First-principles data

We ran DFT (r2SCAN) on O-site-doped In₂O₃ (Ia-3) with [Cl]/([Cl] + [O]) = 1.04% (4.8×10²⁰ cm⁻³) (periodic array of neutral dopants, at the undoped r2SCAN lattice, no spin-orbit coupling) (remark: not checked against measurements) and found that its theoretical band gap of the undoped host is 1.647 eV. We ran hybrid DFT (HSE06) on Bi_In in In₃AlAs₄ (indium aluminum arsenide) (P4̄3m) (an ordered alloy) (remark: spin-orbit coupling matters here, and is left out; a charge may not be stable) and found that its transition level above valence band (+2/+1) is 0.29 eV and its transition level below conduction band (+2/+1) is 0.74 eV. We ran optB88-vdW//rev-vdW-DF2 on cleavage of iodine from surface-bound AlCl₂I, with AlCl₂ and I both staying adsorbed, on NiAl(100) terminated by aluminum (remark: this method puts whole depositions too far uphill) and found that its reaction energy (each species adsorbed separately) is -0.10 eV. When the reaction O-H* + O-POCl2* → (O)2POCl* + HCl (later ligand exchange; following O-H* + POCl3 → O-POCl2* + HCl; the grafted P is bonded to one O of the surface) on amorphous SiO2 with 4.1 OH per nm² (1.45 nm² cell) is calculated with rev-vdW-DF2//r2SCAN+rVV10 (remark: r2SCAN+rVV10 missed its lab check on barriers; one patch of a glass that a learned potential made), the activation barrier is 1.79 eV and the reverse barrier (from the adsorbed products) is 1.71 eV. We ran DFT (r2SCAN) on an O atom (bonded to 3 Ga; 2.55 Å from the defect) at an O vacancy holding one H (charge -1; as H on metal; the missing O was bonded to 3 Ga; nearest metals Ga at 1.8 Å, Ga at 1.8 Å, Ga at 2.5 Å, Ga at 3.4 Å and Ga at 3.7 Å) in amorphous Ga-Zn mixed oxide with a molar Ga-to-Zn ratio of 5:1 (remark: such values missed their lab check; a learned potential made the glass; metals trap two of the electrons) and found that its quadrupole coupling C_Q of ¹⁷O is 5.24 MHz and its field-gradient asymmetry η is 0.54. When a bilayer of BiTeI (Te-Bi-I from the bottom) in AbC AbC stacking (sites lettered from the bottom, anions in capitals) is calculated with DFT-LDA (remark: not checked against measurements), the interlayer spacing between the facing atomic planes is 2.969 Å, the electrostatic potential step (vacuum above minus below) is -675.5 mV, the interlayer shear mode of rigid layers is 14.9 cm-1 and the interlayer breathing mode of rigid layers is 24.2 cm-1. We ran r2SCAN+rVV10 on the reaction Te-O + H2O → Te-OH + H-O of one molecule with one Te-O bond in amorphous-phase TeO₂ (at one 2.02 Å bond picked as typical, with the attacked Te bonded to 4 O, and the leaving O to 2 Te at an angle of 119° to the bond, in the product) (remark: a learned potential made the glass; the attacked bond doesn't fully break) and found that its Bader charge of the attacked Te is 2.36 e, its Bader charge of the leaving O is -1.28 e, its Bader charge of the molecule's O is -1.24 e and its Bader charge of the transferred H is 0.66 e. We ran DFT (r2SCAN) on a freestanding 1.18-nm-thick (111)-oriented thin film of Mo (Im3̄m) (13 atomic layers, with 5.8 H atoms/nm² adsorbed in an ordered layer on the top face, 300 K, current along [10-1]) (remark: not checked against measurements) and found that its ballistic conductance per width is 6.63 G₀/nm, its ballistic conductance per cross-sectional area is 0.434 ×10¹⁵ S/m², its ratio to the bulk's ballistic conductance per area is 0.377, its ratio to the bulk's conductivity (at the same constant relaxation time) is 0.115 and its ratio to the clean film's ballistic conductance (along the same crystal direction) is 0.914. We ran optB88-vdW//rev-vdW-DF2 on atomic Cl adsorbed on Si-terminated NbSi2(10-12) precovered with 3.9 N per nm² (1.53 nm² cell) (remark: the same calculation in rev-vdW-DF2 missed its lab check on clean surfaces; the surface itself rearranges; the layer rearranges into a lower form than its reference; the search may have missed a lower arrangement of the layer) and found that its adsorption energy (negative if bound) is -3.72 eV and its change in adsorption energy from the clean surface (positive if weaker) is -0.04 eV. When gaseous SnCl2(NH2) (name: amidodichlorotin) is calculated with binary-encounter-Bethe (BEB) theory on G0W0 levels//ωB97X-D3(BJ) (remark: not checked against measurements), the electron-impact ionization rate coefficient (Maxwellian electrons, kT = 2 eV) is 3.8e-16 m³/s, the electron-impact ionization rate coefficient (Maxwellian electrons, kT = 3 eV) is 3.2e-15 m³/s, the electron-impact ionization rate coefficient (Maxwellian electrons, kT = 5 eV) is 2.1e-14 m³/s and the electron-impact ionization rate coefficient (Maxwellian electrons, kT = 10 eV) is 1e-13 m³/s. When an O atom (bonded to 3 Ga; 2.37 Å from the defect) at an O vacancy holding one H (charge +1; as H on metal; the missing O was bonded to 3 Ga; nearest metals Ga at 1.9 Å, Ga at 2.3 Å, Ga at 2.7 Å, Ga at 2.9 Å and Ga at 2.9 Å) in amorphous In-Ga mixed oxide with a molar In-to-Ga ratio of 1:2 is calculated with HSE06 on r2SCAN geometries (remark: such values missed their lab check; a learned potential made the glass), the quadrupole coupling C_Q of ¹⁷O is 7.02 MHz. When AlF₃ + Ga(CH₃)₃ → Al(CH₃)F₂ + Ga(CH₃)₂F (gas-phase ligand exchange) is calculated with collision-limit rate theory on PW6B95-D3(BJ)//ωB97X-D3(BJ) (remark: not checked against measurements; no saddle was found, and the real rate may be far lower; the pair may be trapped as a complex), the log10 of an upper bound on the rate constant in cm³ molecule⁻¹ s⁻¹ (100 °C, high-pressure limit) is -12.4, the log10 of an upper bound on the rate constant in cm³ molecule⁻¹ s⁻¹ (200 °C, high-pressure limit) is -11.5, the log10 of an upper bound on the rate constant in cm³ molecule⁻¹ s⁻¹ (300 °C, high-pressure limit) is -10.9 and the log10 of an upper bound on the rate constant in cm³ molecule⁻¹ s⁻¹ (400 °C, high-pressure limit) is -10.5. We ran r2SCAN+rVV10 on a parallel heterobilayer of MgCl₂ on ZrS₂ with AbC AbC stacking (sites lettered from the bottom, anions in capitals, strained to a common lattice) (remark: not checked against measurements) and found that its valence band maximum relative to the vacuum above (at Γ) is -6.680 eV, its share of the valence band maximum on layer 1 from the bottom is 100 %, its share of the valence band maximum on layer 2 from the bottom is 0.00 %, its conduction band minimum relative to the vacuum above (at M) is -5.226 eV, its share of the conduction band minimum on layer 1 from the bottom is 100 % and its share of the conduction band minimum on layer 2 from the bottom is 0.00 %. We ran r2SCAN+rVV10 on the ligand transfer F* + CH3COCl → Cl* + CH3COF, which hands Cl to a top Zn atom (originally bonded to 4 F and 1 O) on fluorinated w-ZnO(101̄0) (11.9 F/nm²) (1.34 nm² cell) (remark: not checked against measurements; the surface is metastable, as it has a lower form) and found that its energy of the most strongly bound state found (relative to the separated reactants) is -1.51 eV and its reaction energy (from the most strongly bound state found to the separated products) is 0.80 eV. When In on Si's site near the interface of amorphous SiO2 on amorphous InGaZnO4 (0.9 Å into the amorphous SiO2 from interface 2, at a site bonded to 4 O) is calculated with DFT (r2SCAN) (remark: one site in one model; includes a wider rearrangement of the stack; the same calculation in HSE06 missed its lab check), the transition level above valence band of amorphous InGaZnO4 (0/-1) is 0.09 eV. We ran r2SCAN on PBEsol geometries on a random distribution of Ru on the Cu sublattice of Cu-Al compound CuAl₂ (I4/mcm) (6.2 per 100 lattice sites, or 19% of the Cu sites) and found that its rough share of the projected density of states at the Fermi level (on Cu) is 36 %, its rough share of the projected density of states at the Fermi level (on Al) is 37 % and its rough share of the projected density of states at the Fermi level (on Ru) is 28 %.